DFT results

| Formula | Case | Theory | Remark | Result |
|---|---|---|---|---|
| a shorted capacitor of tetragonal (P42/nmc) HfO2 (100) between RuAl(110) electrodes | 8 cation planes thick, clamped to the polar phase's lattice, pseudocubic indices, fourfold axis in the plane along the polar phase's long axis, CsCl-type RuAl strained to fit the film, abrupt single-domain model | PBEsol on r2SCAN+rVV10 geometries | not checked against measurements; the film's middle turned polar | E − E_polar for the same capacitor stack 22 meV per formula unit |
| a shorted capacitor of monoclinic (P21/c) HfO2 (001) between Rh(110) electrodes | 8 cation planes thick, clamped to the polar phase's lattice, twofold axis a along the polar phase's long axis, fcc Rh strained to fit the film, abrupt single-domain model | PBEsol on r2SCAN+rVV10 geometries | not checked against measurements | E − E_polar for the same capacitor stack -53 meV per formula unit; share of the energy relative to the polar capacitor due to the two interfaces and the electric field 0.00 J/m² |